First-principles data

WC predicts that VFe2Al (space group Fm-3m) (biaxial ε_∥ = +2%, (110) plane) (remark: without LO-TO splitting) has an ω_max(Γ) of 393 cm^-1.
DFT (PBE) gives HfGe2SiO8 (space group Imm2) (at 4 GPa) a hole conductivity effective mass (directional harmonic mean) of 1.522 mₑ.